DFT results

Compound	Space group	System	Functional	Remark	Result
Sc-doped monoclinic ZrO2 (P21/c) with Sc on 6.25% of cation sites and charge-compensating vacancies on 1.56% of O sites	-	Zr30Sc2O63 SQS supercell, one configuration, matched to the polar phase's (001) plane at +3% biaxial strain, own lowest-energy orientation	LDA	not checked against measurements	shortest edge length of the pseudo-cubic unit cell 5.067 angstrom; intermediate pseudocubic lattice parameter 5.166 angstrom; longest pseudocubic lattice parameter 5.357 angstrom
NbAl3	I4/mmm	O migration by the interstitial mechanism, in the slowest direction, along [001]	RPBE + harmonic transition-state theory on rescaled r2SCAN geometries and vibrations	not checked against measurements	common logarithm of the diffusion constant in m² s⁻¹ at 100 °C -22.1; common logarithm of the diffusion constant in m² s⁻¹ at 400 °C -14.9; common logarithm of the diffusion constant in m² s⁻¹ at 800 °C -11.6; diffusion Ea (local Arrhenius slope, 400 °C) 1.20 eV; log₁₀[D₀/(m² s⁻¹)] at 400 °C -6.0
hexagonal YMgAg	P-62m	geometry optimized at the r²SCAN level	LAK + Boltzmann transport with a constant mean free path	the same calculation in r2SCAN missed its lab check; so anisotropic that a polycrystal's value can lie far from the mean	ordinary Hall coefficient for B ∥ a and ωcτ ≪ 1 at 295 K (RH < 0 for electrons) 1.40 ×10⁻¹⁰ m³/C; weak-field ordinary Hall constant at 295 K for a c-axis field (positive if hole-like) 4.14 ×10⁻¹⁰ m³/C; ordinary Hall effect (OHE) coefficient averaged over orientations at 295 K (weak field, negative for electrons) 2.31 ×10⁻¹⁰ m³/C
clean (110) surface of molybdenum	-	C atom (in C6H6N; bonded to H and 2 C, and to 2 Mo of the surface; one of 2 alike) of the adsorbed product of the step aniline → NHPh* + H* (aniline dissociates at a bond to H), at a coverage of 0.89/nm²	PBEsol ΔSCF on r2SCAN+rVV10 geometries	its lab check passed, but had no case like this; the product may have lower forms	carbon 1s electron binding energy below the Fermi level after calibration against a single experimental peak 284.68 eV
hydroxylated m-ZrO2(-111) surface (4.5 bridging OH/nm²)	-	tetrakis(dimethylamido)hafnium adsorbed on a full inhibitor layer of butanethiol (bound by BuSH + OH* → C4H9S* + H2O; 3.0 per nm²), less one molecule per cell,, 1.33 nm² surface unit cell, gas-phase pressure of 10 Pa	transition-state theory on r2SCAN+rVV10	not checked against measurements; with estimated vibrations	log10 θeq of the intact molecule at 250 °C, neglecting reactions -7.3
gas-phase ligand exchange via proton transfer NbF5 + (CH3)2NNH2 → Nb(CH3N(CH3)NH)F4 + HF	-	-	PBE0-D3(BJ)//ωB97X-D3(BJ)	the same calculation in ωB97M-V missed its lab check on activation energies; the saddle lies below the separated products	enthalpy of activation at 298 K (singlet pathway, from separated reactants) -7.0 kJ/mol
L12 LaPb3	Pm-3m	r2SCAN structure	r2SCAN+SOC	-	Fermi velocity averaged over the Fermi surface 6.53 ×10⁵ m/s
cubic PtAl	P2_13	free-standing (100) slab, 2.93 nm thick,, 24 atomic layers, both surfaces Al/Pt-terminated and cut 0.92 Å above the next Al/Pt plane, T = 300 K, transport along the higher-conductivity in-plane <100> direction	r2SCAN	not checked against measurements	ballistic conductance per width G/W at -0.2 eV relative to the Fermi level 10.5 G₀/nm; ballistic conductance per width G/W at -0.1 eV relative to the Fermi level 7.69 G₀/nm; ballistic conductance per width G/W at +0.1 eV relative to the Fermi level 7.14 G₀/nm; ballistic conductance per width G/W at +0.2 eV relative to the Fermi level 7.75 G₀/nm